* ScTaO4 (P21, monoclinic): PBEsol (remark: doubtful) direction-averaged hole mass mh (harmonic mean) 3.436 m₀
* SnSiO4 (Pmn21, orthorhombic), -0.75% biaxial strain in the (100) plane: PBEsol (remark: without LO-TO splitting) top zone-centre optical mode 883 1/cm
* TaNb3Co12 (Pmm2), -2.4% uniaxial strain along [010]: SevenNet-0 (machine-learned potential) elastic strain energy 2.952 meV/atom, uniaxial stress σ (positive in tension) -3.428 GPa
* Mn2NiAuPb2 (R3m): PBE average volume per atom 20.8 A^3/atom
* Ti2CN (P3m1, trigonal), -1.2% uniaxial strain along [0001]: GFN1-xTB (tight binding) elastic strain energy 1.255 meV/atom, uniaxial stress σ (positive in tension) -3.914 GPa
* CdI2-type FeBr2: LDA N(E) within ~0.2 eV of EF 1.009 states/eV per atom, mean Fermi velocity ⟨vF⟩ 1.111 10⁵ m/s, spin polarisation in the vicinity of the Fermi level -100 %, maximum spin magnetic moment on a single atom 3.340 Bohr magnetons; vs expt.: ordered moment 4.4 μB (hexagonal, for Fe, neutron diffraction)
* Sc2AlBi3 (P-6m2, hexagonal): r2SCAN+rVV10 N(E) within ~0.2 eV of EF 0.283 states/eV per atom
* Ga4Al2P3Sb3 (Pm, monoclinic): PBEsol (remark: doubtful) ΘD (elastic) 313.7 K
* Fe4GaAlB4 (Cmmm, orthorhombic), spins alternating (001) planes: PBE calculated Eg 0.00 eV
* HfSnSi2O8 (P2), -1% biaxial strain in the (010) plane: r²SCAN (remark: doubtful) direction-averaged hole mass mh (harmonic mean) 2.367 m₀
* BaNi2As2 (C2/m, monoclinic): PET-OMat-S (machine-learned potential) ΔHf -0.64 eV per atom
* SrCaCd2O4 (P4/mmm, tetragonal): PBEsol average volume per atom 14.9 A^3/atom